Within DFT-PBEsol, Cd2 O7 Ta2 (space group C2/m) is found to have a median energy of the optical transitions of 7.801 eV.
Within HSE12s, a neutral vacancy on the barium sublattice (V$_{\mathrm{Ba}}$) in Ba1 Cl2 O8 (space group Fddd) (44-atom simulation cell) (remark: doubtful: a hybrid seldom loses a moment, so this one has probably kept a false state from its start) is found to have a calculated widest gap near the Fermi level of 7.936 eV, a calculated gap between filled and empty levels of 0.000 eV, a net spin moment of the cell of 0.000 μB and a largest spin moment on one atom of 0.185 μB.
a (001)-oriented N2 Ti1 Zr2 surface (space group C2/m) (11.3 Å slab) was studied in r²SCAN+D3(BJ), where its work function equals 3.1 eV.
A substitutional lithium impurity at the zinc site (Li$_{\mathrm{Zn}}$) in Ag1 Mg1 Zn1 (space group P$\bar{6}$m2) (1 of 12 replaced) was studied in DFT (r2SCAN), where its substitution energy equals -0.1 eV.
Zr11TaCo2Ga4 (space group Amm2) was studied in hybrid DFT (HSE06), where its density of states within about 0.4 eV of the Fermi level equals 0.807 states/eV per atom.
Within r²SCAN+rVV10, a substitutional chromium impurity at the sulfur site (Cr$_{\mathrm{S}}$) (site 3 of 3) in S3 Ti1 (space group P2$_1$/m) (1 of 24 replaced) is found to have a net spin moment of the cell of 4 μB and a largest spin moment on one atom of 3.062 μB.
A substitutional tantalum impurity at the zirconium site (Ta$_{\mathrm{Zr}}$) in In3 Ir2 Ti1 Zr2 (space group Amm2) (1 of 6 replaced) was studied in optB88-vdW, where its density of states within about 0.4 eV of the Fermi level equals 0.496 states/eV per atom.
Within DFT (r2SCAN), a (110)-oriented C5 Hf1 Zr4 surface (space group I4/mmm) (7.0 Å slab) is found to have a mean distance to the nearest neighbour of 2.282 Å, a distance between the film's outermost nuclei of 4.623 Å and a shortest distance between two atoms of 2.223 Å.
A neutral rhodium antisite on the zinc site (Rh$_{\mathrm{Zn}}$) in B2 Rh5 Sc2 Zn1 (space group P4/mbm) (40-atom simulation cell) was studied in DFT (r2SCAN), where its density of states within about 0.4 eV of the Fermi level equals 0.447 states/eV per atom.
Within hybrid DFT (HSE06), a substitutional sulfur impurity at the oxygen site (S$_{\mathrm{O}}$) (site 1 of 3) in titanite-type CaGe$_2$O$_5$ (space group C2/c) (1 of 20 replaced) is found to have a lattice constant a of 6.594 Å, a lattice constant b of 8.894 Å, a lattice constant c of 7.181 Å, a mean distance from the doped site to its 2 nearest neighbours of 2.221 Å and a change in volume per atom of 4.522 %.
Within PET-OMat-S (machine-learned potential), a (100)-oriented Si2 Ti2 V1 surface (space group P4/mbm) (12.9 Å slab) is found to have a surface energy of 2.5 J/m2.
skutterudite IrAs$_3$ was studied in hybrid DFT (HSE06), where its calculated widest gap near the Fermi level equals 0.781 eV and its calculated gap between filled and empty levels equals 0.781 eV.
A neutral barium antisite on the lead site (Ba$_{\mathrm{Pb}}$) in Ba1 Cl4 Pb1 (space group P4/mmm) (24-atom simulation cell) was studied in mTASK, where its calculated widest gap near the Fermi level equals 5.848 eV and its calculated gap between filled and empty levels equals 5.848 eV.
a (001)-oriented Au3 Bi2 In2 surface (space group C2/m) (5.7 Å slab) was studied in hybrid DFT (HSE06), where its density of states within about 0.2 eV of the Fermi level equals 0.253 states/eV per atom.
a (11$\bar{2}$0)-oriented C3 Si2 Ta1 surface (space group P3m1) (7.0 Å slab) was studied in DFT (r2SCAN), where its surface energy equals 1.3 J/m2.
The (100) surface of Sr3AsBi (space group Pmmn) (9.6 Å film) was studied in WC (remark: doubtful: it includes the strain energy of another functional's geometry), where its surface energy equals 0.7 J/m2.